Computed values

| compound | space group | case | method | result | observed |
|---|---|---|---|---|---|
| GeCl2 | P21/c | - | rev-vdW-DF2 | mass density 2.87 g/cm3 | - |
| ScIrSi2 | Pnma | - | isotropic Eliashberg theory in PBEsol | isotropic Eliashberg Tc 0.0 K | - |
| Pd2OCl2 | I41/amd | - | HSE06 | calculated band gap 2.5 eV | - |
| FeAuSe2 | I-42d | - | r²SCAN | m*_DOS,e 1.80 m0; lightest principal electron mass 0.95 m0; maximum directional electron effective mass 5.37 m0; energy of the next band above the CBM at the same k-point, relative to the CBM 0.64 eV; m*_DOS,h 1.66 m0; hole effective mass in the lightest direction 0.61 m0 | - |
| ZnGaBS4 | I-4 | - | HSE06 | calculated minimum vertical gap between the valence and conduction bands 3.76 eV; mass density 3.44 g/cm3; energy relative to competing phases 12 meV/atom | - |
| Cd6Ti6TeO20 | P1 | - | r²SCAN | formation energy from the elements -2.4 eV per atom | - |
| K2InTaSe4 | I-42m | - | r2SCAN+rVV10 | volume per atom 30 A^3/atom | - |
| α-P3N5 | C2/c | - | HSE06 | calculated band gap 5.1 eV | P3N5 (amorphous): optical gap = 5.1 eV (film, approximate value) |
| FeOCl-type ZrNI | - | - | HSE06 | calculated band gap 2.2 eV | - |
| Ba2FeTaO6 | R-3m | - | r2SCAN, averaged at 300 K | mean hole effective mass mh* 1.83 m0 | - |
| Ra2GeO4 | Pnma | - | r²SCAN | formation energy from the elements -2.6 eV per atom | - |
| TiH2Se3 | P21 | element: Se | r2SCAN, initial state alone | average Se 3d5/2 binding energy in the initial-state approximation 53.31 eV; span of 3d5/2 core-level energies over all selenium sites without final-state effects 0.38 eV | - |
| antiperovskite La3PbC | - | - | linear response in r2SCAN | λe-ph 0.75 | - |
| Mg2ScTaO6 | R32 | - | r2SCAN+rVV10 | magnetic moment per atom 0.0 Bohr magnetons per atom | - |
| CaTa2S4 | Imm2 | - | r²SCAN | formation energy from the elements -1.6 eV per atom | - |
| magnesite (MgCO3) | - | - | a fit to the RPA's screening (on r2SCAN's bands) | screening parameter μ 1.51 Å⁻¹ | - |